[DFT (r2SCAN)] V3Cr2Ga [P4/mmm], (101) surface, ending in 0.5 Cr (out of VCr) over VCr0.5 (out of VCr) and VGa: azimuthally averaged tensile surface stress = 1.1 N/m
[DFT (r2SCAN)] Ca2RuO4 [P21/c], (11-1) surface, ending in O over Ca: azimuthally averaged tensile surface stress = 0.6 N/m
[DFT (r2SCAN)] hexagonal gadolinium trihydride (101̄0) surface [P3̄c1, #165], outermost layer GdH₃, subsurface H: azimuthally averaged tensile surface stress = 0.3 N/m
[DFT (r2SCAN)] trigonal Fe₂Al (0001) surface [P3̄m1, #164], outermost layer half a plane of Al, subsurface Fe: azimuthally averaged tensile surface stress = 0.7 N/m
[DFT (r2SCAN)] orthorhombic Fe₅Al₆ (123) surface [Immm, #71], outermost layer Fe₂Al₃, subsurface Fe: azimuthally averaged tensile surface stress = 2.0 N/m
[DFT (r2SCAN)] cubic Li₃Au (100) surface [Fm3̄m, #225], outermost layer half a plane of Li, subsurface LiAu: azimuthally averaged tensile surface stress = 1.0 N/m
[DFT (r2SCAN)] tetragonal Ba₂LaCu₂TaO₈ (102) surface [P4/mmm, #123], outermost layer half a plane of LaO, subsurface O: azimuthally averaged tensile surface stress = 1.0 N/m
[DFT (r2SCAN)] PrCuSn2 [Cmcm], (001) surface, ending in PrCuSn2 over PrCuSn2: azimuthally averaged tensile surface stress = 1.7 N/m
[r²SCAN+rVV10] cubic La₃AlO (111) surface [Pm3̄m, #221], outermost layer half a plane of O, subsurface La₃Al: azimuthally averaged tensile surface stress = 0.6 N/m
[DFT (r2SCAN)] hexagonal SmZnSn (0001) surface [P6₃/mmc, #194], outermost layer half a plane of Sm, subsurface Sn: azimuthally averaged tensile surface stress = -0.4 N/m
[DFT (r2SCAN)] cubic VOs (100) surface [Pm3̄m, #221], outermost layer half a plane of V, subsurface Os: azimuthally averaged tensile surface stress = 6.6 N/m
[DFT (r2SCAN)] YPdZn2 [Cmcm], (021) surface, ending in Y over Zn: azimuthally averaged tensile surface stress = 0.6 N/m
[DFT (r2SCAN)] LaMg2Al9 [R-3m], (0001) surface, ending in half a plane of Al over Mg: azimuthally averaged tensile surface stress = 0.5 N/m
[DFT (r2SCAN)] monoclinic Ag₃BiSe₄ (421̄) surface [C2/m, #12], outermost layer Se, subsurface Ag₃BiSe₂: azimuthally averaged tensile surface stress = 0.4 N/m
[r²SCAN+U] CoGeO3 [C2/c], (001) surface, ending in O over O, O and Ge: azimuthally averaged tensile surface stress = 2.0 N/m
[DFT (r2SCAN)] tetragonal RuIrPdPt (100) surface [P4mm, #99], outermost layer half a plane of RuPd, subsurface IrPt: azimuthally averaged tensile surface stress = 2.6 N/m
[DFT (r2SCAN)] orthorhombic molybdenum disilicide (100) surface [Pnma, #62], outermost layer Si, subsurface Si and 2 Mo: azimuthally averaged tensile surface stress = 1.4 N/m
[DFT (r2SCAN)] τ7-Fe₂Al₃Si₃ (010) surface, outermost layer Al, subsurface Fe₄Al₄Si₆: azimuthally averaged tensile surface stress = 1.4 N/m
[DFT (r2SCAN)] YbGa2Al2 [I4/mmm], (001) surface, ending in half a plane of Al over Ga: azimuthally averaged tensile surface stress = 0.7 N/m
[DFT (r2SCAN)] cubic ordered W₀.₅Mo₀.₅ (111) surface [Fd3̄m, #227], outermost layer Mo, subsurface W: azimuthally averaged tensile surface stress = 1.8 N/m
[DFT (r2SCAN)] TaCo4Ga3 [I4/mmm], (100) surface, ending in TaCo4Ga3 over TaCo4Ga3: azimuthally averaged tensile surface stress = 3.3 N/m
[DFT (r2SCAN)] hexagonal YZnSn (101̄4) surface [P6₃/mmc, #194], outermost layer Zn, subsurface Sn: azimuthally averaged tensile surface stress = 1.2 N/m
[DFT (r2SCAN)] monoclinic Mn₂Fe (201̄) surface [C2/c, #15], outermost layer Mn, subsurface Fe, Mn and Mn: azimuthally averaged tensile surface stress = 0.9 N/m
[DFT (r2SCAN)] CsCl-type LaZn (111) surface [Pm3̄m, #221], outermost layer half a plane of Zn, subsurface La: azimuthally averaged tensile surface stress = 1.1 N/m